Computed values

GaTiV2O6 (R3)
functional: HSE06
computed band-gap energy: 1.29 eV

TlAgSr2I6 (R3, #146)
functional: r2SCAN+rVV10
computed band-gap energy: 3.14 eV